{"compound": "F-covered SiO2(0001) (α-quartz, 9.7 F/nm²)", "system": "etch step (*O)2SiF2 + HF(g) + H2O(g) → (*O)SiF3 + *OH + H2O(g) (HF breaking the Si-O back bond, with H2O as the proton's relay), 1.44 nm² supercell", "method": "rev-vdW-DF2//r2SCAN+rVV10", "remark": "not checked against measurements; a better way to the gas may need less; a state may be no true minimum", "energy required to desorb the volatile reaction product [eV]": 0.57}